Simulation summary

PBEsol on HSE06 geometries gives the mean line of the regular N atoms inside the amorphous Si3N4 in a stack of amorphous Al2O3 on amorphous Si3N4 (remark: one small model of the interface) a 1σ site-to-site variation in initial-state ΔBE(N 1s) of 0.52 eV.